Computed values

Calculations on orthorhombic CuO2Sr with r2SCAN+U (remark: without scattering by spins) yield a lattice thermal conductivity along a at 300 K by the Boltzmann equation in r2SCAN+U of 5.24 W/(m K), a lattice thermal conductivity along b at 300 K by the Boltzmann equation in r2SCAN+U of 6.38 W/(m K), a lattice thermal conductivity along c at 300 K by the Boltzmann equation in r2SCAN+U of 11.25 W/(m K), a lattice thermal conductivity in its best direction at 300 K by the Boltzmann equation in r2SCAN+U of 11.25 W/(m K) and a mean lattice thermal conductivity with one isotope of each element at 300 K by the Boltzmann equation in r2SCAN+U of 7.65 W/(m K).
Calculations on CaLiMgN3Si [C2/m] with r2SCAN yield a bulk modulus of 110 GPa.
With perturbation theory (r2SCAN), we obtain for β-GaS [P63/mmc] an electronic permittivity, as AMSET was given it of 5.9.
With r2SCAN+rVV10, with independent particles, we obtain for As5Se8 [F-43m] a film's extinction coefficient k at 193 nm of 2.07, a film's refractive index n at 193 nm of 0.91 and a thickness for an optical density of 3 at 193 nm of 55 nm.